formula; symmetry; method; remark; E_form [eV atom⁻¹]
ZnCN2; R-3m; LDA; doubtful: it includes the strain energy of another functional's geometry; -0.15
rhombohedral Ga₇AlN₈; R3m; LDA; doubtful: it includes the strain energy of another functional's geometry; -1.09
Ba2HfTaO6; Fm-3m; PBEsol; -; -3.26
tetragonal MoAl₂Cu; P4/mmm; PET-OMat-S (machine-learned potential); -; -0.11
cubic Cs₂CdSnCl₆; Fm-3m; PET-OMat-S (machine-learned potential); -; -1.64
BaRhGe3; I4mm; r2SCAN; -; -0.59
tetragonal KZn₂AlS₄; I-42m; r2SCAN; -; -1.11
orthorhombic Hg₃MoN₄; Pmn2₁; PBEsol; -; 0.50
HfSi2C3; P3m1; MS1; -; -0.11
orthorhombic Zn₃Se₂O; Cmc2₁; HSE06; doubtful: it includes the strain energy of another functional's geometry; -1.03
orthorhombic Zn₅S₂Se₃; Imm2; SOGGA; -; -0.68
Cd5S2SeTe2; I-4m2; PET-OMat-S+D3(BJ) (machine-learned potential); -; -0.50